DFT results

WRuO4 (Cmmm), (010) surface, 6.8 Å film | DFT-PBEsol | work function 5.5 eV
HfZrCoNi3Si4 (P2, no. 3) | DFT-PBEsol | magnetic moment 0.1 μB/atom
strontium hexaboride (SrB6) (Pm-3m, no. 221), (110) face, thickness t = 8.9 Å | DFT-PBE | work function 4.8 eV [lab value: SrB6 (Pm-3m): work function = 2.7 eV (effective Richardson value, thermionic emission)]
BaCaAl8 (Cmmm, no. 65) | DFT-PBE | lattice constant a 6.306 Å | lattice constant b 11.30 Å | lattice constant c 6.329 Å | density 2.895 g/cm³ | mean distance to the nearest neighbour 2.810 Å | mean distance from Al to its 4 nearest neighbours 2.688 Å
PbSnSSe (Pmm2, no. 25), V_{S}^{0}, 32-atom supercell, elemental reference states | PET-OMAD-S (machine-learned potential) | formation energy 1.9 eV
alpha-quartz germanium dioxide, Bi_{Ge}, 11.1% Bi substitution | DFT-PBEsol | net spin moment of the cell 1 μB | largest spin moment on one atom 0.188 μB
ThPd2Si2(100) slab (I4/mmm, no. 139), thickness t = 4.2 Å | DFT-r2SCAN | work function 4.2 eV
ZrTiSi4 (Amm2), (010) surface, 3.6 Å film | DFT-PBEsol | density of states within about 0.2 eV of the Fermi level 0.986 states/eV per atom
GeSiC2(11-20) slab (R3m, no. 160), thickness t = 9.5 Å | DFT-PBE | mean distance to the nearest neighbour 1.722 Å | distance between the film's outermost nuclei 8.434 Å | shortest distance between two atoms 1.342 Å
Cd2NF(11-20) slab (R-3m, no. 166), thickness t = 6.9 Å | DFT-PBEsol (remark: doubtful) | density of states within about 0.2 eV of the Fermi level 0.185 states/eV per atom
BaAl4(100) slab (I4/mmm, no. 139), thickness t = 9.0 Å | DFT-PBEsol | work function 3.5 eV
Ga2SeS (P-3m1, no. 164), ultrathin sheet, 3-layer | PBE+D3(BJ) | cleavage energy 0.3 J/m2
Zn3STe2(100) slab (I-4m2, no. 119), thickness t = 6.3 Å | DFT (LDA) | electron affinity 3.9 eV
CoFe(11-20) slab (P-6m2, no. 187), thickness t = 7.5 Å | DFT-PBE | density of states within about 0.2 eV of the Fermi level 0.954 states/eV per atom | largest spin moment on one atom 2.959 μB
Mg3CdH6F2 (Amm2) | GLLB-SC | hole mass (harmonic mean over directions) 1.161 m_e
strontium sulfide (SrS), (110) surface slab, roughly 8 angstroms thick | DFT-PBE | ionization potential 4.2 eV
ZrPtGe2 (Pmn21), neutral Pt-on-Ge antisite (9-fold site), 32-atom cell | DFT-PBEsol | density of states within about 0.4 eV of the Fermi level 0.391 states/eV per atom
ZrTaC2 (R-3m, no. 166) | DFT-PBEsol | lattice constant a 3.211 Å | lattice constant c 15.81 Å | density 10.45 g/cm³ | mean distance to the nearest neighbour 2.254 Å | shortest distance between two atoms 2.233 Å
HfPdSi (Pnma), (001) surface, 15.2 Å film | PET-MAD-S 1.6 (machine-learned potential) | surface energy 2.5 J/m2
alpha-quartz SiO2 (P3221), (0001) surface, 5.4 Å film | RPBE (remark: doubtful: it includes the strain energy of another functional's geometry) | surface energy 2.1 J/m2 [lab value: SiO2 (quartz, P3121): mean surface energy = 0.78 J/m² (powder)]
Hf3TiO8 (Immm), (001) surface, 10.1 Å film | DFT-PBEsol | ionization potential 6.9 eV
GeSi9 (R3m, no. 160), P_{Si} (site 4 of 9), 1 of 27 replaced | DFT-PBE | lattice constant a 3.876 Å | lattice constant c 47.39 Å | mean distance from the doped site to its 4 nearest neighbours 2.356 Å | change in volume per atom -0.854 %
zinc-blende AlAs (F-43m) | DFT-PBE | formation energy -0.5 eV/atom [lab value: formation enthalpy = -116.3 kJ/mol (zincblende, 300 K)]
La2BiAlO6 (R-3, no. 148) | DFT-PBE | mean electronic relative permittivity 5.309 | long-wavelength refractive index (mean over directions) 2.304